Calculated properties

CoMo5Ti2 (Pmmm, #47), [100] axis strained uniaxially by +2%; HSEsol; net magnetization 0.16 μB per atom
MnLa2CdO6 (R3, #146), R3 configuration, 57% heteroatomic pairs; PBEsol; net magnetization 0.30 μB per atom
Sc4WMn5 (P4/mmm); rev-vdW-DF2; net magnetization 0.50 μB per atom
VTa2HfS8 (P2/m, #10); HSE06+D3(BJ); net magnetization 0.15 μB per atom
Ni2NpGe2 (P4/mmm, #123), [001] axis strained uniaxially by +0.5%; LDA; net magnetization 0.00 μB per atom
Pb2FeNbO6 (Fm-3m); MS1 (remark: not the ground state; doubtful: the cell isn't fully relaxed); net magnetization 0.10 μB per atom
Ag2CoI4 (P-42m), spins parallel; PBEsol+SOC; net magnetization 0.43 μB per atom
NiVBaAs2 (I-4m2, #119), two-up, one-down spin sequence; PBEsol; net magnetization 0.07 μB per atom